Task: estimate the HSE06 result for CoFeSi in Pnma, #62.
Answer: near-Fermi-level density of states (DOS, window half-width ≈ 0.4 eV) 0.249 states/eV per atom, spin polarization near E$_F$ -17.85 % and maximum local spin moment 3.026 μB

Task: estimate the GGA-PBEsol result for a cobalt-on-nickel substitution in Sn$_2$NiCu$_2$Ag$_3$ in P-4m2, #115 (1 in 4).
Answer: near-Fermi-level density of states (DOS, window half-width ≈ 0.4 eV) 0.396 states/eV per atom

Q: What does GGA-PBEsol give for Pd$_4$Ca$_4$As$_3$P in Fmm2, #42?
A: The near-Fermi-level density of states (DOS, window half-width ≈ 0.4 eV) is 0.447 states/eV per atom and the alloy formation enthalpy from the P-6m2 parent compounds CaPdAs and CaPdP is 0.896 meV per atom.

Q: What does HSE06 give for neutral antisite gallium on the lanthanum sublattice in Ga$_6$CoLa in P4/mmm, #123 (32-atom cell)?
A: The near-Fermi-level density of states (DOS, window half-width ≈ 0.4 eV) is 0.317 states/eV per atom.

Q: What does HSE06 give for a lutetium-on-platinum substitution in Cu3Au-type Cu$_3$Pt (1 in 8)?
A: The near-Fermi-level density of states (DOS, window half-width ≈ 0.4 eV) is 0.244 states/eV per atom.

Q: What does LDA give for TaSc$_{10}$Ge$_5$ in Amm2, #38 (far pair)?
A: The near-Fermi-level density of states (DOS, window half-width ≈ 0.4 eV) is 0.845 states/eV per atom.

Task: estimate the rev-vdW-DF2 result for a bismuth-on-tellurium substitution (site 2 of 3) in NbHf$_2$S$_3$Te$_3$ in P3m1, #156 (1 in 12).
Answer: near-Fermi-level density of states (DOS, window half-width ≈ 0.4 eV) 0.448 states/eV per atom

Task: estimate the GGA-PBEsol result for Zn substituting for Ag (next to 12 Ag) in RhAg7 in Fm-3m (14.3% Zn).
Answer: near-Fermi-level density of states (DOS, window half-width ≈ 0.4 eV) 0.408 states/eV per atom